a mean-field microkinetic model on RPBE//rev-vdW-DF2 (worse than guessing on published processes) predicts that ABC-type thermal ALD of Ni on Ni(111) (A = NiCl$_2$, B = CH$_3$CH$_2$I, C = H$_2$) (doses: 10 Pa for 2 s then 100 Pa for 10 s then 100 Pa for 10 s, with 5 s purges) (remark: this model missed its lab check; growth may be false or begin too cold, as the functionals may put it too far downhill) has a lowest deposition temperature within the ALD window, scanned from 50 to 400 °C of 50 °C and an upper bound of the ALD temperature window, 50–400 °C scan of 400 °C.

a mean-field microkinetic model on rev-vdW-DF2 (worse than guessing on published processes) gives thermal ALD of Rh on Rh(211) from Rh(EtCp)(chd), then H2 (doses: 10 Pa for 2 s then 100 Pa for 10 s, with 5 s purges, chd: 1,3-cyclohexadiene) (remark: this model missed its lab check; every site acts as a step edge in the model; the precursor already loosens a ligand as it lands; the model has no sink for the precursor's carbon, so any that stays limits growth; rests on which adsorbates are assumed to crowd each other; the precursor may go on decomposing, so the real window may end far lower; the film may be impure; near this end, the cycles swing, perhaps falsely, and their mean is taken) a lowest deposition temperature within the ALD window, scanned from 50 to 400 °C of 325 °C.